Within r²SCAN+rVV10, LiAgIn<sub>2</sub>S<sub>4</sub> (I-42m, No. 121) is found to have a mean atomic volume of 23.2 Å³ per atom.
Within r²SCAN, NaMg3Ga3Te8 (P-4) is found to have a mean atomic volume of 33.5 Å³ per atom.